Simulation summary

hybrid DFT (HSE06) predicts that magnesium metavanadate (space group Amm2, orthorhombic) has a computed largest energy gap near the Fermi level of 3.662 eV and a computed gap between the highest occupied and lowest unoccupied levels of 3.662 eV.